Simulation summary

gaseous S(OEt)2, name: diethoxosulfur by ωB97X-D3(BJ) => centre-to-ligand S–O distance 1.628 Å, O–S–O interatomic angle 103 degrees